Calculated properties

- GeFBr⁺ + F dissociation pathway of isolated GeF$_{2}$Br⁺: ωB97M-V//ωB97X-D3(BJ) (remark: not checked against measurements) E$_{diss}$ at 0 K 4.22 eV
- amorphous organosilicate dielectric (SiCOH) averaging 0.67 methyl groups per silicon atom (simulated as Si$_{27}$C$_{18}$O$_{45}$H$_{54}$), reaction Si-CH3 + NH3 → Si-NH2 + CH4 of one molecule with one Si-CH3 bond, at one 1.84 Å bond picked as typical, with the attacked Si bonded to 3 O and 1 C, and the leaving C to 3 H and 1 Si at angles of 109°, 110° and 113° to the bond: transition-state theory on r²SCAN+rVV10 (remark: not checked against measurements; the glass is a bond-switching model; may be several orders of magnitude too high; no tunnelling or back reaction) log10(k/s⁻¹) at 25 °C, with the molecule already next to the bond -29.4, reaction rate per bond at 25 °C in equilibrium with a gas reservoir at 1 bar (log10 of the value in s⁻¹) -32.1